First-principles data

Task: estimate the ωB97X-D3(BJ) result for gaseous ReCl5 (name: rhenium pentachloride).
Answer: zero-point energy 0.190 eV, lowest harmonic wavenumber 89 cm-1 and highest harmonic wavenumber 447 cm-1

Q: What does ωB97X-D3(BJ) give for gaseous Hf(NMe2)3(OH) (name: tris(dimethylamido)(hydroxo)hafnium)?
A: The zero-point energy is 6.997 eV.

Task: estimate the ωB97X-D3(BJ) result for gaseous InMe(nBu) (name: butyl(methyl)indium).
Answer: zero-point energy 4.281 eV

Q: What does ωB97X-D3(BJ) give for gaseous Ir(NMe2)⁺ (doublet, cation of: (dimethylamido)iridium) (remark: a ground state's spin is unsure)?
A: The zero-point energy is 2.235 eV.

Q: What does ωB97X-D3(BJ) give for gaseous AsHBr⁺ (singlet, cation of: bromohydridoarsenic)?
A: The zero-point energy is 0.214 eV.

Q: What does ωB97X-D3(BJ) give for gaseous W(CO)4⁻ (doublet, anion of: tetracarbonyltungsten)?
A: The zero-point energy is 0.878 eV.

Q: What does ωB97X-D3(BJ) give for gaseous Ta(SiMe3)Cl4⁺ (doublet, rearranged, cation of: tetrachloro(trimethylsilyl)tantalum)?
A: The zero-point energy is 3.208 eV.

Task: estimate the ωB97X-D3(BJ) result for gaseous CF3NO⁺ (doublet, cation of: trifluoronitrosomethane).
Answer: zero-point energy 0.566 eV, lowest harmonic wavenumber 72 cm-1 and highest harmonic wavenumber 2117 cm-1

Task: estimate the ωB97X-D3(BJ) result for gaseous Y(EtCp)3⁻ (doublet, anion of: tris(ethylcyclopentadienyl)yttrium) (remark: more diffuse functions might bind the anion more).
Answer: zero-point energy 11.452 eV

Q: What does ωB97X-D3(BJ) give for gaseous MnBr(CO)2⁻ (quartet, anion of: bromodicarbonylmanganese) (remark: a ground state's spin is unsure)?
A: The zero-point energy is 0.412 eV, the lowest harmonic wavenumber is 62 cm-1 and the highest harmonic wavenumber is 1987 cm-1.

Task: estimate the ωB97X-D3(BJ) result for gaseous Ge(SH)⁻ (triplet, anion of: (sulfanyl)germanium).
Answer: zero-point energy 0.223 eV

Task: estimate the ωB97X-D3(BJ) result for gaseous MoCp2H⁺ (triplet, cation of: bis(cyclopentadienyl)hydridomolybdenum).
Answer: zero-point energy 4.883 eV

Q: What does ωB97X-D3(BJ) give for gaseous CoOI2⁻ (quintet, anion of: diiodooxocobalt)?
A: The zero-point energy is 0.100 eV.

Q: What does ωB97X-D3(BJ) give for gaseous ZnMe(NC4H8) (name: methyl(pyrrolidino)zinc)?
A: The zero-point energy is 4.219 eV.

Q: What does ωB97X-D3(BJ) give for gaseous TiF4(NMe3)⁻ (doublet, anion of: tetrafluoro(trimethylamine)titanium)?
A: The zero-point energy is 3.559 eV.

Task: estimate the ωB97X-D3(BJ) result for gaseous CHFBr2⁺ (doublet, rearranged, cation of: dibromofluoromethane).
Answer: zero-point energy 0.558 eV, lowest harmonic wavenumber 196 cm-1 and highest harmonic wavenumber 3193 cm-1